DFT results

| crystal | functional | shortest nearest-neighbor distance across the interface [Å] | interfacial dipole [eV] |
|---|---|---|---|
| LuMg (110) [Pm-3m]/BaMg2Sb2 (0001) [P-3m1] | r2SCAN+rVV10 | 2.83 | 0.73 |
| Hf3AlN (010) [Cmcm]/Li2Te (110) [Fm-3m] | r2SCAN+rVV10 | 2.97 | 0.77 |
| Cu (100) [Fm-3m]/Ba2CaWO6 (001) [I4/m] | r2SCAN+rVV10 | 2.05 | 1.93 |
| P63/mmc Hf(0001) on P63cm YInO3(11-20) | r2SCAN+rVV10 | 2.01 | 1.50 |